DFT results

orthorhombic Mn3Se2S (space group Pmmn, no. 59)
functional: r2SCAN+rVV10
E_f: -1.0 eV atom⁻¹

triclinic Ni2Mn3O8 (space group P-1, no. 2)
functional: DFT-r2SCAN
E_f: -1.8 eV atom⁻¹

Ca2MgO3 (space group Pmn21)
functional: DFT-r2SCAN
E_f: -3.1 eV atom⁻¹

trigonal VSiF7 (space group P-3, no. 147)
functional: r2SCAN+U+rVV10
E_f: -3.2 eV atom⁻¹

orthorhombic GeIrO3 (space group Pmn21, no. 31)
functional: DFT-r2SCAN
E_f: -1.1 eV atom⁻¹

trigonal ZnTaN2 (space group P3m1, no. 156)
functional: DFT-r2SCAN
E_f: -0.6 eV atom⁻¹

Pb2OsO4 (space group P42/mbc)
functional: DFT-r2SCAN
E_f: -1.1 eV atom⁻¹

triclinic SrMo2O6 (space group P1, no. 1)
functional: DFT-r2SCAN
E_f: -2.5 eV atom⁻¹

cubic bismuth oxide (space group I-43d, no. 220)
functional: DFT-r2SCAN
E_f: -1.1 eV atom⁻¹
measured: Bi2O3 (P21/c): formation enthalpy = -577 kJ/mol (298 K)

tetragonal ErCrCoSi2 (space group P4/mmm, no. 123)
functional: DFT-r2SCAN
E_f: -0.7 eV atom⁻¹

rhombohedral FeCuAsI (space group R-3m, no. 166)
functional: r2SCAN+rVV10
E_f: 0.0 eV atom⁻¹

rhombohedral SrY3Cu4O8 (space group R-3m, no. 166)
functional: DFT-r2SCAN
E_f: -2.4 eV atom⁻¹

monoclinic ordered In0.8Al0.2N (space group P21, no. 4)
functional: DFT-r2SCAN
E_f: -0.4 eV atom⁻¹

ScMg3TiSb4 (space group C2/c), no spin
functional: r2SCAN+rVV10
E_f: -0.5 eV atom⁻¹

monoclinic Mg3HfO5 (space group P21/c, no. 14)
functional: DFT-r2SCAN
E_f: -3.2 eV atom⁻¹

monoclinic ScZrN (space group Cm, no. 8)
functional: DFT-r2SCAN
E_f: -1.4 eV atom⁻¹